Calculated properties

MACE-MPA-0 (machine-learned potential) predicts that Hf2ZrNiSi4 (Pm, monoclinic) (-1% [010] uniaxial strain) has a volume of 16.2 Å³/atom.